Computed values

Formula, Case, Theory, Remark, "Intrinsic coercive field for forward switching, from the steepest slope of the energy path [MV/cm]", "Ideal coercive field from the steepest point of the switching energy profile, backward [MV/cm]"
Hf0.5Zr0.5O2 (Pca2₁) doped with Ge at 6.25% of the cation sublattice, "(111) thin film, in-plane biaxial strain 0%, one Hf15Zr15Ge2O64 quasirandom supercell, homogeneous ferroelectric switching with the path passing through the tetragonal polymorph", r2SCAN+rVV10, this method missed its lab check; real films switch at far lower fields, 8.2, 8.9